First-principles data

Formula, Space group, Case, Method, Remark, Result
"Σ3 (112) symmetric tilt grain boundary about the [1-10] axis in CsCl-type RuAl, with Cl substituting for Al", -, 4.59 solute atoms per nm², DFT-r2SCAN, -, "min. Cl-Ru interatomic distance, d_min 2.34 Å; min. Cl-Al interatomic distance, d_min 2.91 Å; q_Bader(Cl solute) -0.56 e; dilation normal to the GB plane relative to the clean GB 0.07 Å"
single Mo adatom on freestanding single-layer h-BN with an B-centred tetravacancy (central B and its three neighbours removed), -, -, RPBE on r2SCAN+rVV10 geometries, the same calculation in r2SCAN+rVV10 missed its lab check, "binding strength at the deepest site, measured from the isolated atom (positive if bound) 2.03 eV; energy of the lowest-energy site referenced to the adatom on the pristine sheet -2.16 eV"
Si-Ge oxidation reaction of SiF3-GeH3 (a molecular model of SiGe) with aqueous peroxyacetic acid, -, "3 further explicit waters, etchant at 1 mol/L, multistep oxidation", ωB97M-V/SMD//B3LYP-D4, this method missed its lab check; ωB97M-V's barriers for Ge and SiGe are far above those from measured etch rates, gas-phase electronic contribution to ΔG‡ at 25 °C 34.4 kJ mol⁻¹; continuum solvation contribution to ΔG‡ at 25 °C -39.8 kJ mol⁻¹; zero-point energy contribution to the Gibbs free energy of activation at 25 °C 1.1 kJ mol⁻¹; thermal enthalpy contribution to the Gibbs free energy of activation at 25 °C 0.3 kJ mol⁻¹; entropic barrier −TΔS‡ at 25 °C 53.4 kJ mol⁻¹
gaseous Mo(CO)4(PF3), -, name: tetracarbonyl(trifluorophosphine)molybdenum, binary-encounter-Bethe (BEB) theory on Hartree-Fock orbitals with an ωB97M-V threshold, not checked against measurements; Hartree-Fock's electronic state may differ from DFT's, total cross section for ionization by electron impact at 10 eV 0.486 Å²; total cross section for ionization by electron impact at 12 eV 1.35 Å²; total cross section for ionization by electron impact at 15 eV 2.52 Å²; total cross section for ionization by electron impact at 20 eV 4.95 Å²; total cross section for ionization by electron impact at 30 eV 10.9 Å²; total cross section for ionization by electron impact at 50 eV 17.0 Å²
Si–H bond oxidation in SiHF2-H by aqueous H2O2, -, "3 further explicit waters, etchant at 1 mol/L, multistep oxidation", PBE0-D3(BJ)/SMD//B3LYP-D4, this method missed its lab check; the change with temperature is unreliable, "log₁₀(k_TST/s⁻¹) per bond (80 °C, [etchant] = 1 M) 1.3"
added Ca atom in a-Ta2O5, -, "charge +2, Fermi level at mid-gap, mean over cells' lowest sites", r2SCAN+rVV10 on r2SCAN geometries, not checked against measurements; a learned potential made the glass, solution energy referenced to bulk Ca -6.31 eV; E_sol vs. isolated Ca atom -8.54 eV
Si(CH3)(OSiH3)3 + HF → CH4 + SiF(OSiH3)3 (in water), -, "undissociated molecules at 1 mol/L in pure water, no explicit solvent", ωB97M-V/SMD//B3LYP-D4, checked against only a few measurements; the continuum hydrates HF too weakly, G(products) − G(reactants) at 25 °C -127.2 kJ mol⁻¹; electronic reaction energy ΔE -124.4 kJ mol⁻¹
monoclinic hafnium oxide, -, "B_i defect, net spin 0 μB at charge -1 and 1 μB at charge -2", DFT-HSE06, "one charge is never the lowest (negative U); such barriers missed their lab check, and real ones can be far lower", classical barrier for electron capture at charge state -1 (configuration-coordinate diagram) 0.13 eV
wurtzite GaN with Ca on 8.33% of the cation sites and Hf on 8.33% of the cation sites, -, "stress-free, one quasi-random Ga40Ca4Hf4N48 cell", DFT (LDA), not checked against measurements, static relative permittivity εr normal to c at constant strain 10.55; static k value along c at fixed strain 12.56
bare NiAl(110), -, "surface Al atom (bonded to 6 Ni and 4 Al, and to O of the adsorbate; level with the adsorbate-free surface's top heavy atom; one of 2 alike) beside reacted H2O2 (split into 2 × OH (on Al and Ni)), coverage 1.08 per nm²", PBEsol ΔSCF on r2SCAN+rVV10 geometries, "its lab check passed, but had no case like this; other products may be lower", Al 2p3/2 core-level shift with respect to the substrate line 0.47 eV
boron carbide (B4C), #8, "Ge_C defect, on the 2a site with 6 B neighbours at a mean 1.74 Å", DD-RSH-CAM, a charge may not be stable, most positive stable charge state 0.00 e; q_min (lowest stable charge state) -2 e
"SiF4 adsorption complex on OH-covered amorphous SiO2, with 4.1 OH groups/nm²", -, "coverage 0.69 per nm², intact", r2SCAN+rVV10, "one small patch, and a learned potential made the glass; the surface is metastable, as it has a lower form", "Bader charge on the adsorbate (net, positive for electron loss) -0.03 e; VL shift upon adsorption -0.02 eV"